DFT results

When the point defect Li_Ga in cubic ordered Ga0.25Al0.75P (P-43m, no. 215) (alloy with an ordered atomic arrangement) is calculated with r2SCAN (remark: the spin is unsure), the unpaired electron count at charge +4 is 0.0, the unpaired electron count at charge 0 is 2, the unpaired electron count at charge -1 is 1 and the unpaired electron count at charge -2 is 0.0.
When Sc on Zr's site in monoclinic ZrO2 (P21/c) (net spin 2 μB at charge +1 and 1 μB at charge 0, in a metastable form at charge 0) is calculated with HISS (remark: the same atoms are lower as another defect; the host itself traps this carrier about as well; this method missed its lab check), the donor level (0/1+) above Ev is 0.96 eV and the donor level (0/1+) below Ec is 5.18 eV.